Calculated properties

C₂₄H₂₀AlCl₄P (space group I-4) by HSE06 -> calculated band-gap energy 4.89 eV